Computed values

| formula | system | theory | remark | result |
|---|---|---|---|---|
| Ni at the Ir(111)/TiN(111) coincidence interface with N-terminated TiN | 1 solute per 1.02 nm², 16:13 surface unit cell match, twist angle 13.9°, TiN strain 0.8% and 0.8% | RPBE | not checked against measurements; an idealized interface, with no sites tried inside the TiN | segregation energy at the most stable site, relative to a substitutional site in bulk Ir (negative = favorable segregation) -0.60 eV |
| Ir (fcc) sigma-7 (321)[-111] symmetric tilt grain boundary with Mo solute | most open Ir substitutional site, solute coverage 1/0.83 nm⁻² | DFT (r2SCAN) | this method missed its lab check | ΔE_seg (bulk Ir substitutional reference, negative = exothermic segregation) 0.03 eV |
| interfacial Al in the Ir(111)/two-layer graphene coincidence supercell | one solute atom in 0.83 nm², cells matched 13:16 at the surfaces, in-plane twist 13.9°, graphene strains -0.5% and -0.5% | RPBE+D4 | not checked against measurements; an idealized interface, with no sites tried inside the graphene | segregation energy at the most stable site, relative to a substitutional site in bulk Ir (negative = favorable segregation) -0.48 eV |
| Ge at the Ir(111)/α-quartz SiO2(0001) coincidence interface with O-terminated SiO2 | 1 solute per 0.83 nm², 13:4 surface unit cell match, twist angle 13.9°, SiO2 strain -0.4% and -0.4% | DFT (r2SCAN) | not checked against measurements; an idealized interface, with no sites tried inside the SiO2; the partner has distorted; may depend strongly on the coverage | segregation energy at the most stable site, relative to a substitutional site in bulk Ir (negative = favorable segregation) -2.01 eV |